Computed values

Compound  Space group  System  Theory  Nearest-neighbour distance d<sub>NN</sub> of Pb (neighbour: Te), charge -2 [Å]  Lead displacement from the lattice site in the -2 charge state [Å]
2H-MoTe2  P63/mmc  Pb on Mo's site  r2SCAN+rVV10  2.92  0.36